Relaxed structures from a DFT study of octafluorocyclobutane adsorbed on chlorinated monoclinic HfO2(-111), with 2.3 terminal Cl and 6.9 bridging Cl per nm²

They can include metastable forms and reference structures, such as a clean host or a free molecule. Learned potentials proposed many of the starting structures, and made any amorphous part.

A slab (C4Cl24F8Hf36O60), relaxed in r2SCAN+rVV10 with the first 42 atoms held:
132
Lattice="11.8704 0 0 -4.9449 11.0328 0 0 0 32" pbc="T T F"
Cl 4.511 2.11 5
Cl -1.092 5.788 5.001
Cl 5.171 9.465 5
Cl -0.351 2.509 5.469
Cl 5.913 6.187 5.468
Cl 0.31 9.863 5.469
Cl 7.944 3.608 5.684
Cl 2.34 7.286 5.684
Cl -3.265 10.963 5.684
Cl 7.888 0.628 5.99
Cl 2.283 4.305 5.99
Cl -3.322 7.982 5.99
O 10.39 0.469 7.192
Hf 9.594 2.335 7.177
O 4.785 4.146 7.191
Hf 3.989 6.012 7.177
O -0.821 7.824 7.192
Hf -1.616 9.69 7.177
Hf 3.752 2.41 7.281
Hf -1.853 6.087 7.281
Hf 4.412 9.765 7.281
O 4.139 0.48 7.472
O -1.466 4.158 7.473
O 4.799 7.835 7.473
Hf 6.124 0.074 7.667
Hf 0.519 3.752 7.667
Hf 6.784 7.429 7.666
O 1.78 2.051 7.759
O 8.045 5.729 7.76
O 2.44 9.406 7.759
Hf 0.452 0.42 7.875
Hf 6.717 4.098 7.874
Hf 1.112 7.775 7.874
O 5.896 2.092 8.122
O 0.29 5.77 8.122
O 6.556 9.447 8.122
O -0.585 2.196 8.509
O 5.681 5.873 8.509
O 0.076 9.551 8.509
O 8.383 2.891 8.671
O 2.777 6.569 8.671
O -2.828 10.246 8.671
O 3.76 2.922 9.389
O -1.846 6.599 9.389
O 4.42 10.276 9.387
O 6.624 0.19 9.748
O 1.019 3.868 9.748
O 7.284 7.545 9.747
O 0.229 0.289 9.986
O 6.495 3.967 9.985
O 0.89 7.644 9.986
Hf 5.438 2.032 10.284
Hf -0.167 5.71 10.284
Hf 6.099 9.387 10.283
O 4.191 0.409 10.45
O -1.413 4.087 10.45
O 4.851 7.764 10.451
Hf -0.273 2.316 10.623
Hf 5.992 5.993 10.623
Hf 0.387 9.67 10.622
Hf 8.528 3.478 10.666
Hf 2.922 7.154 10.667
Hf -2.683 10.832 10.667
O 9.672 1.692 10.829
O 4.067 5.368 10.83
O -1.538 9.047 10.828
Hf 8.43 0.061 10.98
Hf 2.824 3.738 10.983
Hf -2.781 7.417 10.982
O 1.754 1.82 11.296
O 8.02 5.498 11.295
O 2.415 9.174 11.295
O 7.239 1.909 11.514
O 1.633 5.585 11.518
O -3.972 9.264 11.515
O 4.496 2.84 11.885
O -1.109 6.52 11.884
O 5.157 10.197 11.882
O -0.123 2.906 12.643
O 6.141 6.582 12.643
O 0.536 10.261 12.641
O 8.846 3.588 12.75
O 3.239 7.262 12.752
O -2.366 10.942 12.75
O 7.976 0.001 13.143
O 2.371 3.678 13.148
O -3.236 7.356 13.146
Hf 1.546 1.677 13.413
Hf 7.812 5.356 13.412
Hf 2.206 9.033 13.412
O 0.206 0.058 13.505
O 6.473 3.738 13.505
O 0.868 7.413 13.508
Hf 7.733 2.024 13.566
Hf 2.126 5.7 13.572
Hf -3.48 9.377 13.571
O 9.717 1.623 13.808
O 4.11 5.299 13.815
O -1.495 8.977 13.805
Hf 4.5 3.368 13.993
Hf -1.106 7.047 13.993
Hf 5.159 10.725 13.99
O 3.459 1.629 14.123
Hf -1.354 3.444 14.138
O -2.142 5.307 14.118
Hf 4.91 7.121 14.138
O 4.122 8.984 14.115
Hf -0.695 10.799 14.136
Cl 5.989 1.463 15.248
Cl 0.381 5.145 15.269
Cl 6.643 8.82 15.264
Cl 0.314 2.168 15.607
Cl 6.58 5.844 15.607
Cl 0.969 9.521 15.603
Cl 8.589 3.255 15.812
Cl 2.985 6.939 15.815
Cl -2.633 10.606 15.802
Cl 3.804 3.662 16.298
Cl -1.821 7.345 16.289
Cl 4.452 11.021 16.287
F 4.521 0.601 17.849
F 7.026 1.387 18.303
F 2.305 9.761 18.534
F -0.281 9.154 18.794
C 4.875 0.543 19.144
C 6.402 0.848 19.352
C 0.167 10.098 19.621
C 1.72 10.347 19.585
F 4.034 1.263 19.878
F 6.629 1.576 20.451
F 2.374 10.044 20.705
F -0.288 9.885 20.861

A slab (C4Cl24F8Hf36O60), relaxed in r2SCAN+rVV10 with the first 42 atoms held:
132
Lattice="11.8704 0 0 -4.9449 11.0328 0 0 0 32" pbc="T T F"
Cl 4.511 2.11 5
Cl -1.092 5.788 5.001
Cl 5.171 9.465 5
Cl -0.351 2.509 5.469
Cl 5.913 6.187 5.468
Cl 0.31 9.863 5.469
Cl 7.944 3.608 5.684
Cl 2.34 7.286 5.684
Cl -3.265 10.963 5.684
Cl 7.888 0.628 5.99
Cl 2.283 4.305 5.99
Cl -3.322 7.982 5.99
O 10.39 0.469 7.192
Hf 9.594 2.335 7.177
O 4.785 4.146 7.191
Hf 3.989 6.012 7.177
O -0.821 7.824 7.192
Hf -1.616 9.69 7.177
Hf 3.752 2.41 7.281
Hf -1.853 6.087 7.281
Hf 4.412 9.765 7.281
O 4.139 0.48 7.472
O -1.466 4.158 7.473
O 4.799 7.835 7.473
Hf 6.124 0.074 7.667
Hf 0.519 3.752 7.667
Hf 6.784 7.429 7.666
O 1.78 2.051 7.759
O 8.045 5.729 7.76
O 2.44 9.406 7.759
Hf 0.452 0.42 7.875
Hf 6.717 4.098 7.874
Hf 1.112 7.775 7.874
O 5.896 2.092 8.122
O 0.29 5.77 8.122
O 6.556 9.447 8.122
O -0.585 2.196 8.509
O 5.681 5.873 8.509
O 0.076 9.551 8.509
O 8.383 2.891 8.671
O 2.777 6.569 8.671
O -2.828 10.246 8.671
O 3.76 2.921 9.389
O -1.845 6.598 9.388
O 4.42 10.276 9.389
O 6.625 0.19 9.748
O 1.019 3.868 9.747
O 7.284 7.545 9.747
O 0.229 0.289 9.986
O 6.495 3.966 9.985
O 0.89 7.644 9.986
Hf 5.438 2.033 10.284
Hf -0.167 5.71 10.284
Hf 6.098 9.387 10.283
O 4.192 0.409 10.45
O -1.413 4.087 10.452
O 4.852 7.764 10.451
Hf -0.273 2.315 10.623
Hf 5.993 5.993 10.622
Hf 0.388 9.67 10.622
Hf 8.528 3.476 10.668
Hf 2.922 7.154 10.667
Hf -2.682 10.833 10.666
O 9.672 1.691 10.829
O 4.067 5.369 10.828
O -1.538 9.047 10.828
Hf 8.429 0.061 10.982
Hf 2.824 3.74 10.982
Hf -2.78 7.416 10.981
O 1.754 1.821 11.296
O 8.02 5.497 11.296
O 2.415 9.174 11.296
O 7.238 1.908 11.518
O 1.633 5.586 11.517
O -3.971 9.264 11.515
O 4.497 2.843 11.884
O -1.108 6.521 11.883
O 5.157 10.198 11.884
O -0.123 2.906 12.643
O 6.142 6.581 12.642
O 0.539 10.26 12.642
O -2.363 10.944 12.749
O 8.844 3.585 12.752
O 3.238 7.263 12.751
O 7.976 0.001 13.145
O 2.37 3.678 13.147
O -3.234 7.356 13.144
Hf 1.547 1.678 13.413
Hf 7.812 5.355 13.412
Hf 2.206 9.032 13.412
O 0.209 0.061 13.505
O 6.473 3.735 13.509
O 0.867 7.412 13.508
Hf 7.732 2.021 13.573
Hf 2.126 5.7 13.573
Hf -3.476 9.379 13.567
O 9.717 1.622 13.811
O 4.111 5.3 13.809
O -1.492 8.978 13.805
Hf 4.5 3.37 13.993
Hf -1.106 7.047 13.992
Hf 5.16 10.723 13.989
O 3.464 1.63 14.116
Hf -1.354 3.443 14.138
O -2.142 5.306 14.113
Hf 4.911 7.121 14.136
O 4.122 8.983 14.115
Hf -0.693 10.799 14.136
Cl 6.646 8.824 15.247
Cl 5.985 1.467 15.268
Cl 0.378 5.143 15.268
Cl 0.31 2.162 15.609
Cl 6.578 5.848 15.604
Cl 0.971 9.521 15.607
Cl 8.59 3.263 15.813
Cl 2.981 6.935 15.808
Cl -2.616 10.613 15.808
Cl 3.784 3.667 16.29
Cl -1.829 7.346 16.287
Cl 4.419 11.02 16.282
F 5.24 8.104 17.926
F 7.062 10.101 18.037
F 7.568 6.939 18.525
C 5.741 8.391 19.131
C 6.624 9.687 19.235
F -2.904 8.99 19.533
C 6.98 7.534 19.573
F 6.091 10.703 19.907
F 4.767 8.377 20.047
C 7.723 8.853 19.987
F 6.764 6.651 20.544
F 7.685 9.054 21.311

A slab (C4Cl24F8Hf36O60), relaxed in r2SCAN+rVV10 with the first 42 atoms held:
132
Lattice="11.8704 0 0 -4.9449 11.0328 0 0 0 32" pbc="T T F"
Cl 4.511 2.11 5
Cl -1.092 5.788 5.001
Cl 5.171 9.465 5
Cl -0.351 2.509 5.469
Cl 5.913 6.187 5.468
Cl 0.31 9.863 5.469
Cl 7.944 3.608 5.684
Cl 2.34 7.286 5.684
Cl -3.265 10.963 5.684
Cl 7.888 0.628 5.99
Cl 2.283 4.305 5.99
Cl -3.322 7.982 5.99
O 10.39 0.469 7.192
Hf 9.594 2.335 7.177
O 4.785 4.146 7.191
Hf 3.989 6.012 7.177
O -0.821 7.824 7.192
Hf -1.616 9.69 7.177
Hf 3.752 2.41 7.281
Hf -1.853 6.087 7.281
Hf 4.412 9.765 7.281
O 4.139 0.48 7.472
O -1.466 4.158 7.473
O 4.799 7.835 7.473
Hf 6.124 0.074 7.667
Hf 0.519 3.752 7.667
Hf 6.784 7.429 7.666
O 1.78 2.051 7.759
O 8.045 5.729 7.76
O 2.44 9.406 7.759
Hf 0.452 0.42 7.875
Hf 6.717 4.098 7.874
Hf 1.112 7.775 7.874
O 5.896 2.092 8.122
O 0.29 5.77 8.122
O 6.556 9.447 8.122
O -0.585 2.196 8.509
O 5.681 5.873 8.509
O 0.076 9.551 8.509
O 8.383 2.891 8.671
O 2.777 6.569 8.671
O -2.828 10.246 8.671
O 3.76 2.921 9.388
O -1.846 6.599 9.389
O 4.42 10.276 9.388
O 6.624 0.19 9.748
O 1.019 3.868 9.747
O 7.284 7.545 9.748
O 0.229 0.289 9.986
O 6.495 3.967 9.985
O 0.889 7.644 9.986
Hf 5.439 2.032 10.282
Hf -0.167 5.711 10.284
Hf 6.099 9.387 10.284
O 4.192 0.41 10.451
O -1.413 4.087 10.45
O 4.852 7.764 10.452
Hf -0.273 2.315 10.623
Hf 5.992 5.993 10.623
Hf 0.387 9.671 10.623
Hf 8.528 3.478 10.666
Hf 2.922 7.155 10.668
Hf -2.683 10.832 10.668
O 9.672 1.692 10.828
O 4.067 5.369 10.828
O -1.538 9.047 10.828
Hf 8.43 0.061 10.981
Hf 2.822 3.74 10.98
Hf -2.781 7.417 10.982
O 1.755 1.819 11.296
O 8.02 5.498 11.296
O 2.415 9.175 11.296
O 7.239 1.909 11.515
O 1.632 5.586 11.517
O -3.972 9.263 11.517
O 4.497 2.843 11.883
O -1.109 6.521 11.884
O 5.157 10.199 11.883
O -0.122 2.905 12.643
O 6.143 6.584 12.643
O 0.536 10.259 12.643
O 8.847 3.588 12.749
O 3.238 7.262 12.751
O -2.367 10.94 12.751
O 7.976 0.002 13.144
O 2.371 3.678 13.143
O -3.235 7.356 13.147
Hf 1.546 1.677 13.412
Hf 7.813 5.356 13.412
Hf 2.207 9.033 13.413
O 0.206 0.058 13.508
O 6.474 3.739 13.5
O 0.868 7.413 13.51
Hf 7.734 2.024 13.567
Hf 2.127 5.699 13.573
Hf -3.48 9.378 13.573
O 9.718 1.623 13.807
O 4.111 5.299 13.809
O -1.495 8.978 13.809
Hf 4.501 3.367 13.981
Hf -1.105 7.048 13.994
Hf 5.159 10.725 13.992
O 3.462 1.628 14.114
Hf -1.353 3.444 14.138
O -2.141 5.307 14.116
Hf 4.911 7.121 14.137
O 4.124 8.984 14.11
Hf -0.694 10.799 14.138
Cl 5.984 1.475 15.25
Cl 0.38 5.145 15.268
Cl 6.643 8.821 15.268
Cl 0.311 2.166 15.608
Cl 6.573 5.84 15.608
Cl 0.975 9.53 15.607
Cl 8.589 3.259 15.809
Cl 2.985 6.941 15.811
Cl -2.628 10.614 15.807
Cl 3.754 3.668 16.275
Cl -1.823 7.346 16.289
Cl 4.431 11.021 16.285
F 4.686 0.566 17.919
F 6.246 2.745 18.156
F 3.072 1.742 18.827
C 4.342 1.373 18.94
C 5.399 2.517 19.161
F 4.83 3.659 19.56
F 7.125 1.064 20.017
C 4.752 0.751 20.323
F 0.066 10.478 20.321
C 5.999 1.702 20.364
F 3.866 1.047 21.282
F 6.182 2.38 21.495

A slab (C4Cl24F8Hf36O60), relaxed in r2SCAN+rVV10 with the first 42 atoms held:
132
Lattice="11.8704 0 0 -4.9449 11.0328 0 0 0 32" pbc="T T F"
Cl 4.511 2.11 5
Cl -1.092 5.788 5.001
Cl 5.171 9.465 5
Cl -0.351 2.509 5.469
Cl 5.913 6.187 5.468
Cl 0.31 9.863 5.469
Cl 7.944 3.608 5.684
Cl 2.34 7.286 5.684
Cl -3.265 10.963 5.684
Cl 7.888 0.628 5.99
Cl 2.283 4.305 5.99
Cl -3.322 7.982 5.99
O 10.39 0.469 7.192
Hf 9.594 2.335 7.177
O 4.785 4.146 7.191
Hf 3.989 6.012 7.177
O -0.821 7.824 7.192
Hf -1.616 9.69 7.177
Hf 3.752 2.41 7.281
Hf -1.853 6.087 7.281
Hf 4.412 9.765 7.281
O 4.139 0.48 7.472
O -1.466 4.158 7.473
O 4.799 7.835 7.473
Hf 6.124 0.074 7.667
Hf 0.519 3.752 7.667
Hf 6.784 7.429 7.666
O 1.78 2.051 7.759
O 8.045 5.729 7.76
O 2.44 9.406 7.759
Hf 0.452 0.42 7.875
Hf 6.717 4.098 7.874
Hf 1.112 7.775 7.874
O 5.896 2.092 8.122
O 0.29 5.77 8.122
O 6.556 9.447 8.122
O -0.585 2.196 8.509
O 5.681 5.873 8.509
O 0.076 9.551 8.509
O 8.383 2.891 8.671
O 2.777 6.569 8.671
O -2.828 10.246 8.671
O 3.76 2.921 9.389
O -1.846 6.599 9.389
O 4.42 10.275 9.387
O 6.624 0.19 9.747
O 1.02 3.868 9.747
O 7.283 7.545 9.747
O 0.229 0.289 9.985
O 6.495 3.967 9.985
O 0.889 7.644 9.986
Hf 5.439 2.032 10.283
Hf -0.167 5.71 10.284
Hf 6.099 9.386 10.283
O -1.412 4.087 10.449
O 4.192 0.409 10.451
O 4.851 7.763 10.451
Hf -0.273 2.315 10.623
Hf 5.992 5.992 10.623
Hf 0.388 9.67 10.622
Hf 8.529 3.479 10.665
Hf 2.922 7.153 10.668
Hf -2.683 10.832 10.667
O 9.672 1.692 10.828
O 4.067 5.367 10.83
O -1.538 9.047 10.827
Hf 8.431 0.06 10.979
Hf 2.823 3.738 10.982
Hf -2.781 7.417 10.981
O 1.754 1.819 11.297
O 8.02 5.499 11.294
O 2.415 9.174 11.295
O 7.24 1.91 11.511
O 1.633 5.585 11.518
O -3.971 9.263 11.514
O 4.497 2.839 11.885
O -1.109 6.521 11.884
O 5.157 10.197 11.882
O -0.122 2.907 12.642
O 6.141 6.582 12.643
O 0.535 10.257 12.642
O 8.85 3.591 12.747
O -2.365 10.942 12.75
O 3.239 7.261 12.752
O 7.978 0.001 13.14
O 2.372 3.677 13.146
O -3.236 7.357 13.146
Hf 1.545 1.676 13.414
Hf 7.813 5.356 13.412
Hf 2.206 9.033 13.411
O 0.205 0.058 13.504
O 6.475 3.74 13.499
O 0.868 7.412 13.509
Hf 7.737 2.025 13.56
Hf 2.127 5.699 13.572
Hf -3.481 9.378 13.57
O 9.719 1.623 13.805
O 4.11 5.297 13.816
O -1.495 8.977 13.808
Hf 4.503 3.366 13.988
Hf -1.105 7.048 13.994
Hf 5.157 10.724 13.99
O 3.458 1.628 14.125
Hf -1.353 3.445 14.137
O -2.142 5.308 14.119
Hf 4.911 7.12 14.139
O 4.122 8.983 14.113
Hf -0.695 10.798 14.137
Cl 5.992 1.464 15.229
Cl 0.383 5.142 15.267
Cl 6.64 8.821 15.265
Cl 0.309 2.165 15.608
Cl 6.579 5.842 15.608
Cl 0.976 9.527 15.605
Cl 8.589 3.257 15.805
Cl 2.985 6.936 15.814
Cl -2.641 10.608 15.796
Cl 3.797 3.659 16.297
Cl -1.809 7.347 16.293
Cl 4.431 11.022 16.284
F 4.588 0.545 17.709
F 6.381 2.53 18.094
C 4.523 1.12 18.925
F 3.308 1.608 19.138
F 7.367 0.322 19.223
C 5.733 2.09 19.173
F 0.215 9.899 19.688
C 5.099 0.154 20.02
C 6.452 0.947 19.976
F 5.388 3.117 19.958
F 4.47 0.303 21.194
F 6.974 1.291 21.151
